Calculated properties

V7Co6, slab cut parallel to the (10-11) plane, about 8 Å thick
functional: BEEF-vdW
remark: doubtful: the cells may be in different spin or electronic states, so their differences needn't come from the stated change
WF: 4.58 eV

YNbN2 (space group Pnma), (100) surface, 5.6 Å film
functional: DFT (PBEsol)
WF: 3.79 eV

WPt2 (space group Immm), (010) surface, 5.9 Å film
functional: r²SCAN+SOC
WF: 5.05 eV

HfCo6Si6 (space group P6/mmm, no. 191), (10-11) slab, 3.7 Å film
functional: r²SCAN+rVV10
WF: 4.86 eV

BaNi2Si, slab cut parallel to the (100) plane, about 10 Å thick, with Ca for the outermost Ba
functional: HSE06 hybrid DFT
WF: 3.58 eV

TaRh2 (space group Cmmm, no. 65), (100) slab, 5.8 Å film
functional: r2SCAN meta-GGA
WF: 4.65 eV

MoPt6Ni5, (001) film, about 11 Å thick ({110} on the underlying tetragonal axes), with Pd for the outermost Ni
functional: DFT (PBEsol)
WF: 5.26 eV

TaNb2Co9 (space group R-3m, no. 166), (0001) slab, 12.3 Å film
functional: DFT (PBEsol)
WF: 4.88 eV

VMo (space group Pmmn, no. 59), (100) slab, 9.2 Å film
functional: r²SCAN+SOC
WF: 4.13 eV

ZrHgS2 (space group C2/c, no. 15), (100) slab, 9.3 Å film
functional: BLYP
WF: 4.46 eV

BaMgAgGe2 (space group I-4m2, no. 119), (100) slab, 4.5 Å film
functional: HISS+SOC
WF: 2.81 eV

LaYInGa (space group P4mm), (110) surface, 5.2 Å film
functional: r²SCAN+SOC
WF: 3.05 eV